the gas-phase reaction Al(CH3CH(CH3)O)(CH3)2 → Al(CH3)3 + CH3CHO by ωB97M(2)//PBE0-D3(BJ) (remark: not checked against measurements) -> reaction enthalpy at 298 K 178.8 kJ/mol
gas-phase oxidative addition Ir(hfac)(CO) + H2 → IrH2(hfac)(CO), hfac: hexafluoroacetylacetonate by r2SCAN-D4//ωB97X-D3(BJ) (remark: the same calculation in ωB97M-V missed its lab check on transition metals' reaction enthalpies) -> reaction enthalpy at 298 K -200.0 kJ/mol